Within hybrid DFT (HSE06), a vacancy of In in InGaZnO4 in P2/m (Ga and Zn ordered in rows, charge -1, spin 1, on the In site with 6 O at a mean 2.19 Å, about C2h symmetry, nucleus: In with 6 O at 2.15 to 2.21 Å, 3.82 Å from the atom with the most spin, mean of 2 alike) (remark: this charge is never the stable one; the isotropic part lacks core polarization) is found to have an A_iso(¹¹⁵In) of -1.17 MHz and a ¹¹⁵In anisotropic HF coupling A_aniso (A∥ = A_iso + 2A_aniso) of 0.20 MHz.

Li on In's site in bixbyite In2O3 in Ia-3 (charge -1, spin 1/2, on the In site with 6 O at a mean 2.19 Å, about C1 symmetry, nucleus: In with 6 O at 2.13 to 2.26 Å, 2.26 Å from the atom with the most spin) was studied in PBEsol on HSE06 geometries (remark: this charge is never the stable one; the isotropic part lacks core polarization), where its A_iso(¹¹⁵In) equals -74.7 MHz and its ¹¹⁵In anisotropic HF coupling A_aniso (A∥ = A_iso + 2A_aniso) equals -2.24 MHz.